DFT results

rhombohedral CoSnF6 (R-3) by PBEsol+U (remark: without LO-TO splitting) => top zone-centre optical mode 587 cm^-1
tetragonal Ag6SiO4(SO4) (I4_1/amd), p-type carriers by HSE06+SOC => S (600 K, doping 1e+18 cm⁻³) 606 μV K⁻¹, S (600 K, doping 1e+19 cm⁻³) 409 μV K⁻¹, S (600 K, doping 1e+20 cm⁻³) 218 μV K⁻¹, S (600 K, doping 1e+21 cm⁻³) 52 μV K⁻¹
triclinic lanthanum disilicate (P1), T = 600 K by r²SCAN => phonon thermal conductivity 1.3 W m⁻¹ K⁻¹, isotopically pure κph 1.3 W m⁻¹ K⁻¹, phonon thermal conductivity κph in grains of size 100 nm 1.2 W m⁻¹ K⁻¹, lattice contribution to the thermal diffusivity 0.48 mm²/s, isochoric heat capacity Cv 2.76 MJ/(m³ K), heat-capacity-weighted phonon–phonon linewidth in per cent of frequency 4.2
triclinic Hf3TiO8 (P-1) by r²SCAN => rms displacement of Hf along the a axis at 298 K 0.056 Å, rms displacement u_rms of Hf along [010] at T = 298 K 0.053 Å, Hf c-axis RMS displacement at 298 K 0.053 Å, rms displacement of Ti along the a axis at 298 K 0.063 Å, rms displacement u_rms of Ti along [010] at T = 298 K 0.066 Å, Ti c-axis RMS displacement at 298 K 0.064 Å